DFT results

r2SCAN+rVV10 run on C10H9CdNO8 in P-1 finished: band gap pressure coefficient = 0.9 meV/GPa, theoretical dE_g/d ln V = -0.01 eV, theoretical aV (lowest direct gap) = -0.52 eV, bulk modulus (K) = 14.6 GPa
r2SCAN run on Na4Ga2S5 in P21/c finished: band gap pressure coefficient = 83.8 meV/GPa, theoretical dE_g/d ln V = -2.60 eV, theoretical aV (lowest direct gap) = -2.60 eV, bulk modulus (K) = 31.0 GPa
r2SCAN run on NdBi2O4Br in P4/mmm (remark: 4f levels left out) finished: band gap pressure coefficient = -42.3 meV/GPa, theoretical dE_g/d ln V = 2.67 eV, theoretical aV (lowest direct gap) = 2.21 eV, bulk modulus (K) = 63.0 GPa
r2SCAN+U run on double perovskite La2NiPtO6 finished: band gap pressure coefficient = 16.5 meV/GPa, theoretical dE_g/d ln V = -2.76 eV, theoretical aV (lowest direct gap) = -3.63 eV, logarithmic derivative of the magnetic moment with respect to volume = 0.09, bulk modulus (K) = 167 GPa